When butanal adsorbed on Co(0001), with a full layer of H in fcc hollows (coverage 1.19 per nm², reacted: C4H9O (with H from the surface, on Co)) is calculated with rev-vdW-DF2 (remark: not checked against measurements; other products may be lower), the reactive adsorption energy from the gas (negative if exothermic) is -0.82 eV.

When a Sn substitutional on Zn (Sn_Zn) in zinc oxide (ZnO) (+2 charge state, 1 × 10²⁰ defects per cm³, excluding phonon scattering by free carriers) is calculated with PBEsol (partly with r²SCAN force constants) + T-matrix and Boltzmann transport (remark: the same calculation in r2SCAN missed its lab check on dopants that give free carriers; the defect's scattering is probably a little low; the change in the bonds probably reaches beyond the atoms calculated; the longest shear waves are probably too slow), the mean inverse phonon lifetime at 0.5 THz from defect-induced force-constant changes alone is 0.044 ns⁻¹ and the mean inverse phonon lifetime at 1 THz from defect-induced force-constant changes alone is 0.56 ns⁻¹.

When a free-standing (010) film of 9 cation layers cut from β (C2/m) Ga2O3 (indexed on a 12.2 × 3.0 × 5.8 Å cell, bare) is calculated with r²SCAN+rVV10 (remark: not checked against measurements), the effective coordination number (ECoN) of cation layer 1, counted from the surface (average of the two surfaces) is 3.6, the effective coordination number (ECoN) of cation layer 2, counted from the surface (average of the two surfaces) is 4.4, the effective coordination number (ECoN) of cation layer 3, counted from the surface (average of the two surfaces) is 4.9, the effective coordination number (ECoN) of cation layer 4, counted from the surface (average of the two surfaces) is 4.9 and the effective coordination number (ECoN) of cation layer 5, counted from the surface (average of the two surfaces) is 4.9.

When the gas-phase dissociative ionization e⁻ + RhI2 → RhI + I⁺ + 2 e⁻ is calculated with B2GP-PLYP-D3(BJ)//ωB97X-D3(BJ) (remark: not checked against measurements; includes a large, rough spin-orbit shift; a ground state's spin is unsure), the thermochemical reaction threshold ΔE(0 K) is 12.11 eV.

We ran r²SCAN+rVV10 on Ba-substituted m-phase Hf₀.₅Zr₀.₅O₂ (P21/c) with a Ba cation fraction of 3.12% and a compensating O-vacancy fraction of 1.56% (Zr₁₆Hf₁₅BaO₆₃ SQS supercell, one configuration, matched to the polar phase's (111) plane at +1% biaxial strain, own lowest-energy orientation) and found that its volume/cation is 33.42 Å3 and its average in-plane normal stress, (σ1 + σ2)/2, tension positive is -5.0 GPa.

When the oxidative addition reaction PtCl₂(CO) + SiH₂Cl₂ → Pt(SiH₂Cl)Cl₃(CO) in the gas phase is calculated with ωB97X-D3(BJ) (remark: a species has a lower, rearranged form), the Hirshfeld charge at the Pt center of the product is 0.38 e.

When substitutional N on the O site in amorphous Ga-Zn-O (Ga:Zn = 1:5) (n-type limit (EF at the CBM), chemical potentials set by ½N₂ and ½O₂, original first shell of the O site: Ga at 1.82 Å, Zn at 1.94, 2.07 and 2.11 Å) is calculated with HSE06 (remark: a learned potential made the glass; not checked against measurements, and a related check on crystals missed; a single hole may be bound too weakly; one site in one model), the formation energy of the defect in the 0 charge state is 4.82 eV.

We ran r²SCAN+rVV10 on Ca-doped tetragonal (P42/nmc) ZrO₂ with Ca on 3.12% of cation sites and compensating vacancies on 1.56% of O sites (Zr₃₁CaO₆₃ SQS supercell, one configuration, matched to the polar phase's (111) plane at -2% biaxial strain, own lowest-energy orientation) and found that its average transverse effective charge Z*T of Ca is 2.55 e, its average transverse effective charge Z*T of Zr is 5.41 e and its average transverse effective charge Z*T of O is -2.70 e.